Within HSE, Pd2AuZn3 (space group P4/mmm) (under an applied pressure of 10 GPa) (remark: without LO-TO splitting) is found to have an ω_max(Γ) of 224 1/cm.
Within GGA-PBEsol, BeCd3Se2Te2 (space group Pmm2) (at the lattice parameters of BeMg3Se2Te2) (remark: without LO-TO splitting) is found to have an ω_max(Γ) of 451 1/cm.
CuAu2AgIn (space group P3m1) was studied in r²SCAN (remark: without LO-TO splitting), where its ω_max(Γ) equals 183 1/cm.
InSeH (space group P-1) (at the lattice parameters of AuSeH) was studied in r²SCAN+rVV10 (remark: without LO-TO splitting), where its ω_max(Γ) equals 4089 1/cm.
Within HISS, TiO2 (space group Pna21) (remark: without LO-TO splitting) is found to have an ω_max(Γ) of 1057 1/cm. In experiments on TiO2 (rutile, P42/mnm), the highest zone-centre phonon is 826 cm⁻¹ (Raman-active B2g mode).
GaBr2Cl (space group P1) was studied in rVV10 (remark: without LO-TO splitting), where its ω_max(Γ) equals 256 1/cm.
Au2Ag5 (space group C2/m) was studied in r²SCAN (remark: without LO-TO splitting), where its ω_max(Γ) equals 150 1/cm.
Au2Cu (space group I4/mmm) was studied in MACE-MPA-0 (machine-learned potential) (remark: without LO-TO splitting), where its ω_max(Γ) equals 179 1/cm.
Within PET-OMAD-S (machine-learned potential), Cu2ZrP2 (space group P-3m1) (on the lattice of Cu2ZrAs2) (remark: without LO-TO splitting) is found to have an ω_max(Γ) of 303 1/cm.
Within GGA-PBEsol, Lu2Ni2Ga (space group Immm) (remark: without LO-TO splitting) is found to have an ω_max(Γ) of 235 1/cm.
Within r²SCAN, Ga2AlBSb4 (space group P3m1) (+1% biaxial strain in the (0001) plane) (remark: without LO-TO splitting) is found to have an ω_max(Γ) of 523 1/cm.
MgPb3Se3Te (space group R3m) (at the lattice parameters of CdPb3Se3Te) was studied in r²SCAN (remark: without LO-TO splitting), where its ω_max(Γ) equals 271 1/cm.